formula & symmetry & case & theory & remark & formation energy relative to the most stable Ru site in the extreme Cu-rich limit, where a native defect has zero formation energy [eV] & formation energy relative to the most stable Ru site in the extreme Al-rich limit, where a native defect has zero formation energy [eV] & formation energy relative to the most stable Ru site, at the midpoint of the chemical potential range [eV] \\
\hline
Al1 Cu1 & C2/m, No. 12 & Ru at the Cu position (RuCu), Cu site, Wyckoff position 4i, nearest neighbor Al at 2.38 Å, β = 125° & r²SCAN & not checked against measurements & 0.08 & 0.08 & 0.08 \\